Calculated properties

CdHg2STe2 in Imm2, Ga at the Hg position (Ga_{Hg}) (next to 4 Te), 1-in-10 replacement; DFT-PBEsol; calculated gap between filled and empty levels 0.000 eV
Ti4NbNi3Ge4 in Pm, neutral Ni vacancy (3-fold site), 24-atom cell, from the pure elements; PET-OMat-S (machine-learned potential); defect formation energy 1.74 eV
Ti10Ga3As3 in P-62m, Hf at the Ti position (Hf_{Ti}) (next to 2 As, 3 Ga and 10 Ti), 1-in-20 replacement; DFT-PBEsol; density of states within about 0.4 eV of the Fermi level 0.750 states/eV per atom
TiHg in P4/mmm, (110) slab, t_film = 12.7 Å; hybrid DFT (HSE06); work function 3.98 eV
Cs3Ca3SeI8 in P1, middle dopant–dopant configuration; DFT-PBEsol (remark: doubtful: the reference from which the result counts may be unsound); interaction energy of the pair (negative for attraction) -1.361 eV
WIrRh2 in Amm2; hybrid DFT (HSE06); density of states within about 0.4 eV of the Fermi level 0.501 states/eV per atom
Bi2Sb2Te3 in R-3m; PET-OMat-S+D3(BJ) (machine-learned potential); energy of formation -0.09 eV/atom
CaPd4Ge2 in P42/mnm; r2SCAN-L; density of states within about 0.4 eV of the Fermi level 0.454 states/eV per atom
Hf4GaN2 in P21/m, neutral N-on-Ga antisite defect (N_{Ga}), vs. pure elements, 28 atoms/cell; DFT (r2SCAN) (remark: doubtful); defect formation energy -1.18 eV
TiTaNb in I4mm, (100) slab, t_film = 4.9 Å; DFT-PBEsol; surface energy 2.23 J/m2
LiLa2FeO6 in R-3, Pd substituting for Fe, 1 in 4; PBE0-1/3 (remark: not the ground state; doubtful); calculated widest gap near the Fermi level 2.064 eV
Zr2Co2Al in Immm, (100) slab, t_film = 6.0 Å; DFT (r2SCAN); mean distance to the nearest neighbour 2.469 Å; distance between the film's outermost nuclei 4.149 Å; shortest distance between two atoms 2.274 Å
TaWMo2 in P4/mmm, neutral vacant Mo site (Va_{Mo}), vs. pure elements, 32 atoms/cell; r2SCAN+SOC; defect formation energy 3.94 eV
HfZr2Cu in P4/mmm; DFT (r2SCAN); calculated band gap 0.00 eV
Cd2Zn4S3Se3 in P3m1, neutral Zn-on-Se antisite defect (Zn_{Se}) (site 1 of 3), vs. pure elements, 48 atoms/cell; r2SCAN+D4 (remark: doubtful: it includes the strain energy of another functional's geometry); defect formation energy 4.68 eV
As2Se3 in C2/m; HSE06+D3; mean distance from As to its 3 nearest neighbours 2.493 Å